Simulation summary

1. O-decorated (20-23) grain boundary of Ru (interstitial site no. 3): PET-MAD (a learned potential) segregation energy per defect -0.65 eV, excess volume 0.490 Å
2. a (10-12) grain boundary in Ru with C in hole 3 and B for its roomy atom, in a 2-fold cell: r²SCAN (our DFT code, on a learned potential's structure, mesh ang: 32) segregation energy per defect -0.32 eV, boundary energy 0.72 J/m²
3. Σ5(310) grain boundary in Cu (structure 2) with O at interstitial site 3: r²SCAN segregation energy per defect -1.55 eV, boundary energy 0.0500 J/m², excess volume 0.576 Å, specific resistance 0.78 fΩ m²
4. Σ3 (111) twin boundary in molybdenum with sulfur replacing the host atom at the spacious site: r²SCAN segregation energy per defect -2.59 eV, boundary energy -0.34 J/m², excess volume 0.942 Å
5. Σ9(221) Cu GB co-doped with C at interstitial position 1 and O replacing the Cu atom with the large local volume: r²SCAN (VASP, on a learned potential's structure, cutoff ev: 450, mesh ang: 32) segregation energy per defect -0.88 eV
6. S-decorated (11-22) grain boundary of Ru (interstitial site no. 2): r²SCAN segregation energy per defect 0.0600 eV, boundary energy 0.83 J/m², excess volume 0.867 Å, specific resistance 0.756 fΩ m²
7. Σ13(510) Mo grain boundary with O substituted at the tight site: r²SCAN (our DFT code, on a learned potential's structure, mesh ang: 32) segregation energy per defect -1.55 eV, boundary energy 0.98 J/m²
8. a Σ3(111) grain boundary in Mo with its roomy atom taken out: r²SCAN (VASP, on a learned potential's structure, grain ang: 15, mesh ang: 32, relaxed ang: 10) segregation energy per defect -3.07 eV
9. Σ11(332) grain boundary in Mo with substitutional O at the loose site and substitutional S at the tight site: HSE06 (our DFT code, on a learned potential's structure, mesh ang: 32) segregation energy per defect -1.80 eV
10. Σ11(113) grain boundary in Co with substitutional S at the loose site: r²SCAN segregation energy per defect -0.46 eV, excess volume 1.17 Å
11. W Σ19(116) GB with B_i at site 2: r²SCAN (our DFT code, on a learned potential's structure, grain ang: 16, mesh ang: 32, relaxed ang: 10) segregation energy per defect -3.87 eV, boundary energy 0.79 J/m²
12. Σ11(113) GB in Ir with interstitial P (site 1) and substitutional H (compressed site): r²SCAN segregation energy per defect -1.09 eV, boundary energy -2.25 J/m², excess volume 1.48 Å
13. Σ13(134) GB in Ir with N_i (site 3) + F_Ir (roomy site) + N_Ir (tight site): r²SCAN segregation energy per defect -0.9 eV, boundary energy 0.7 J/m², excess volume 1.26 Å
14. W Σ3(111) GB + H (interstitial, site 1): HSE06 (our DFT code, on a learned potential's structure, mesh ang: 32) segregation energy per defect -1.11 eV, boundary energy 1.85 J/m²
15. O-decorated Σ11(113) boundary in Ir (interstitial position 1): r²SCAN (our DFT code, on a learned potential's structure, mesh ang: 24) segregation energy per defect -1.73 eV, boundary energy -1.67 J/m²
16. W Σ3(111) with S_W at the tight GB site (2× cell): r²SCAN (our DFT code, on a learned potential's structure, mesh ang: 24, spin orbit: True) segregation energy per defect -2.57 eV